DFT results

r²SCAN gives a dilute Cu solute in PtB (R-3m) a solution energy of Cu on the Pt site of 0.57 eV, a ΔH_sol(Cu on Pt site) at saturation of 0.73 eV, a ΔV per Cu-for-Pt substitution of -3.6 Å³ and a Cu–vacancy binding energy for Cu on the Pt site of 0.32 eV.